formula	space group	system	functional	result
ZrTa2Al4	No. 139	-	PET-OMat-S (machine-learned potential)	ΔHf -0.35 eV per atom
Ga3Al5N4P4	Pm	neutral N vacancy (next to 2 Al and 2 Ga), 32-atom cell, from the pure elements	GGA-PBEsol	formation energy E_f 2.88 eV